| Compound | Case | Theory | Remark | Reactant adsorption energy (negative if bound) [eV] | Reaction energy from separated reactants to product [eV] |
|---|---|---|---|---|---|
| amorphous SiO₂ carrying 2.1 O-bound trimethylsilyl groups and 2.1 OH on each square nanometer | etch step (*O)3Si(OSi(CH3)3) + H2O(g) → (*O)2Si(OH)(OSi(CH3)3) + *OH (H2O breaking the Si-O back bond), initial coordination shell of the reacting Si: 4 O at 1.59, 1.61, 1.65 and 1.65 Å, scissile bond 1.65 Å, supercell area 1.45 nm² | HSE06-D3(BJ)//r2SCAN+rVV10 with a ωB97M-V cluster correction | not checked against measurements; one patch of a glass that a learned potential made; one site of one small amorphous model | -0.32 | -1.02 |